Calculated properties

B3LYP-D4/C-PCM with no outer waters predicts that the [Ir(NH2OH)(H2O)5]³⁺ complex in water (octahedral, singlet, ligand bound by 1 amine N, protonated at O on N; ligand, in any protonation state: hydroxylamine) has an Ir–N_amine bond distance of 2.040 Å, a min. Ir–water bond length of 2.060 Å and a d_max(Ir–OH2) of 2.100 Å.